DFT results

substitutional Hf impurity at a lattice site 2.5 Å beneath the (110) surface of Cu by rev-vdW-DF2 -> height of Hf relative to the top atomic plane of the clean surface -2.35 Å, off-centre displacement of the hafnium atom 0.12 Å, closest hafnium–copper contact distance 2.55 Å, atoms-in-molecules (AIM) charge of hafnium 1.37 e, maximal displacement magnitude among host atoms 0.20 Å